First-principles data

formula  symmetry  case  theory  remark  result
gas-phase dissociative ionization e⁻ + RuCpMe(CO) → RuCpMe + CO⁺ + 2 e⁻  -  -  B2GP-PLYP-D3(BJ)//ωB97X-D3(BJ)  not checked against measurements  thermochemical threshold energy at 0 K 16.14 eV
bare Co(0001)  -  ordered monolayer of the phosphonic acid C4H11O3P (R-PO(OH)2 → RPO3H* + ½ H2, R = butyl)  rev-vdW-DF2  this kind of calculation missed its lab check  packing density with the lowest energy per molecule (out of 3.17, 3.81 and 4.76) 4.76 molecules/nm²
gaseous ZnEt2(PMe3)  -  name: diethyl(trimethylphosphine)zinc  ωB97X-D3(BJ)  -  Zn-C distance (center to ligand) 1.993 Å; Zn-P distance 2.597 Å; C-Zn-C angle 153 degrees; smallest C-Zn-P angle 99 degrees; largest C-Zn-P angle 108 degrees
N dangling bond (backed by two Si) near the interface of nitrided SiO2 on Si0.75Ge0.25(110) strained to Si  -  0.3 Å into the amorphous SiO2 from interface 2, total charge 0, reaction: N-H → bare N + H in a nearby bond  RPBE + transition-state theory with a kT/h prefactor  one path at one site in one model; the bonds that change differ from those named; not checked against measurements  log10 of the zero-point-corrected forward rate per second (at 125 °C) -21.8; log10 of the zero-point-corrected forward rate per second (at 400 °C) -7.4; log10 of the zero-point-corrected reverse rate per second (at 125 °C) -15.3; log10 of the zero-point-corrected reverse rate per second (at 400 °C) -3.5
Si-O bond breaking by H2F3⁻(aq) in SiO2 modeled as a Si(OH)3-OSiH3 cluster  -  3 further explicit waters, etchant at 1 mol/L, associative path  ωB97M-V/C-PCM//B3LYP-D4  this method missed its lab check; the change with temperature is unreliable  log10 of the Eyring rate per bond in s⁻¹ (80 °C, 1 mol/L of etchant) 4.1
F⁻ attack on a Si(OSiH3)F2-OSiH3 cluster representing SiO2 with Si–O bond rupture in aqueous medium  -  3 further explicit waters, etchant at 1 mol/L, associative path  ωB97M-V/SMD//B3LYP-D4  this method missed its lab check  Gibbs energy of the reactant complex relative to the separated reactants (25 °C) 15.2 kJ/mol; Gibbs energy of the first intermediate relative to the separated reactants (adduct, 25 °C) -9.1 kJ/mol; Gibbs energy of the second transition state relative to the separated reactants (Si-O forms, 25 °C) 12.1 kJ/mol; Gibbs energy of the second intermediate relative to the separated reactants (adduct, 25 °C) 5.8 kJ/mol; Gibbs energy of the third transition state relative to the separated reactants (3 H transfers, 25 °C) 47.7 kJ/mol; Gibbs energy of the third intermediate relative to the separated reactants (adduct, 25 °C) 30.1 kJ/mol
MoP (molybdenum phosphide)  No. 187  freestanding 0.65 nm thick membrane with (11-20) surface orientation, made, 4 atomic layers, 300 K, current along [0001]  PBEsol on rescaled r2SCAN geometries  not checked against measurements  ballistic conductance per width (Fermi level shifted by -0.2 eV) 6.86 G₀/nm; ballistic conductance per width (Fermi level shifted by -0.1 eV) 6.03 G₀/nm; ballistic conductance per width (Fermi level shifted by +0.1 eV) 5.45 G₀/nm; ballistic conductance per width (Fermi level shifted by +0.2 eV) 5.77 G₀/nm
clean Ge(001)-2×1  -  reaction SnH4(g) → SnH3* + H* (dissociative adsorption) at neighbouring atoms of two dimers in one row (bare Ge and bare Ge), 2.56 nm² cell  rev-vdW-DF2//r2SCAN+rVV10  not checked against measurements  adsorption energy before reaction (negative if bound) -0.41 eV; reaction energy (from the separated reactants to the product) -1.35 eV
SiO2/Si(001)  -  Si dangling bond (backed by three Si, a model of the Pb1 centre) with added CH3 near the interface, 0.7 Å into the Si from interface 2  HSE06  one site in one model; shallow levels aren't counted; a lower structure may be missing  stable charge across the gap of Si 0.00 e
an isolated pair of neutral V and Sb atoms  -  lowest electronic state found  scalar-relativistic r2SCAN  -  highest occupied orbital energy (2 Å apart) -4.86 eV; highest occupied orbital energy (2.2 Å apart) -4.97 eV; highest occupied orbital energy (2.4 Å apart) -4.82 eV
6.25 cat.% Gd + 6.25 cat.% Ga co-doped tetragonal Hf0.5Zr0.5O2 (P42/nmc) with compensating O vacancies on 3.12% of O sites  -  stress-free, one quasi-random Hf14Zr14Gd2Ga2O62 cell  r²SCAN  the same calculation in r2SCAN+rVV10 missed its lab check  energy relative to the polar Pca21 phase -16.2 meV per formula unit
Ir(111), with a quarter layer of O in fcc hollows (2×2)  -  C atom (in C9H15Pt; bonded to 3 H and Pt; 5.4 Å above the adsorbate-free surface's top heavy atom) of the adsorbed product of the step Pt(MeCp)Me3 → C9H15Pt* + H* (Pt(MeCp)Me3 dissociates at a C-H bond of the ring's methyl), coverage 0.98 per nm²  r2SCAN on r2SCAN+rVV10 geometries  the product may have lower forms  Bader charge of C (ground state) -0.07 e
CH3C(O)CHC(CH2)O* → CH2C(O)CHC(CH2)O* + H* on Ru(0001)  -  -  harmonic transition-state theory on r2SCAN+rVV10//rev-vdW-DF2  the same calculation in rev-vdW-DF2 missed its lab check on barriers  log10 of the forward rate constant in s⁻¹ (200 °C) 11.8; log10 of the forward rate constant in s⁻¹ (300 °C) 12.0; log10 of the forward rate constant in s⁻¹ (400 °C) 12.1; log10 of the backward rate constant in s⁻¹ (300 °C, per site at unit coverages) 6.1
intergranular diffusion of Cd along the Σ5 (310)[001] symmetrical tilt boundary in fcc Cu  -  -  GGA-PBEsol  the same calculation in r2SCAN missed its lab check  migration barrier of the pair of substitutional Cd and a vacancy on Cu sites (along [1-30]) 1.54 eV; migration barrier of the Cd interstitial or interstitialcy (along [1-30]) 1.48 eV
nitrogen vacancy with added oxygen near the interface between Si3N4 and (001) silicon  -  0.1 Å into the Si from interface 1  HSE06  one site in one model; this method missed its lab check  transition level above valence band of Si (+1/0) 0.56 eV
otherwise H-passivated 4H-SiC(000-1) surface with bilayer-high steps  -  reaction AlCl3(g) → AlCl2* + Cl* (dissociative adsorption; AlCl2 goes to the C atom and Cl to the Si atom) at an atom of a step's edge and the lower terrace's nearest (bare Si and bare C), 2.62 nm² cell  rev-vdW-DF2//r2SCAN+rVV10  not checked against measurements  adsorption energy before reaction (negative if bound) -3.34 eV
zinc blende AlN with Sc on 50% of the cation sites  -  stress-free, one quasi-random Al24Sc24N48 cell  r²SCAN  not checked against measurements  energy relative to the wurtzite phase 29.2 meV per formula unit
the gas-phase ion-pair formation e⁻ + TaFCl3 → TaCl3⁺ + F⁻ + e⁻  -  -  B2GP-PLYP-D3(BJ)//ωB97X-D3(BJ)  not checked against measurements  thermochemical threshold energy at 0 K 10.01 eV
interstitial O in amorphous In-Zn oxide (In:Zn = 5:1)  -  charge -2, as an oxide ion, with O bonded to Zn at 2.00 Å, In at 2.13 Å, Zn at 2.18 Å, In at 2.28 Å  r²SCAN  a learned potential made the glass  highest harmonic wavenumber of the defect's atoms, with the host held 534 cm-1; Bader charge of that O -1.29 e
aqueous conversion of [Bi(C6H5O7)(H2O)4] (distorted capped trigonal prismatic, singlet, ligand bound by 1 alcohol O and 2 carboxyl O, protonated at carboxyl O) to [Bi(C6H5O7)(H2O)2] (square pyramidal, singlet, ligand bound by 1 alcohol O and 2 carboxyl O, protonated at carboxyl O)  -  balanced by liquid water; ligand, in any protonation state: citrate  ωB97M-V/SMD//B3LYP-D4 with no outer waters  not checked against measurements  standard Gibbs energy change at 25 °C -10.3 kJ/mol
HfZrO4 (HZO)  No. 7  In interstitial migration, an ordered alloy, path: the lowest for long-range travel along one line, charge +1  r²SCAN  a rival form or path lies close; not checked against measurements  migration volume (positive if pressure raises the barrier) 5.0 Å³; slope of the migration barrier with tensile biaxial strain in the (001) plane -182 meV/%; slope of the migration barrier with tensile strain under uniaxial stress along [100] -152 meV/%
12.5 cat.% Y + 6.25 cat.% Ti co-doped tetragonal ZrO2 (P42/nmc) with compensating O vacancies on 3.12% of O sites  -  stress-free, one quasi-random Zr26Y4Ti2O62 cell  HSE06 on r2SCAN+rVV10 geometries  not checked against measurements  computed band gap (counting any defect levels) 5.01 eV
CuAl2 (copper dialuminide)  No. 140  vacancy-mediated migration of Ga, on Al's site, paired with a vacancy of Al  r²SCAN  this method missed its lab check; an upper bound  activation energy of diffusion at a fixed vacancy concentration 0.57 eV
bixbyite indium oxide  -  point defect Ga_In, charge +1, spin 1/2, on the In site with 6 O at a mean 2.18 Å, about C1 symmetry, nucleus: In with 6 O at 2.12 to 2.23 Å, 2.23 Å from the atom with the most spin  DD-PBE0 on HSE06 geometries  -  quadrupole coupling eQVzz/h of ¹¹⁵In -116 MHz; net spin on the atom (in its Voronoi cell) -0.009 electrons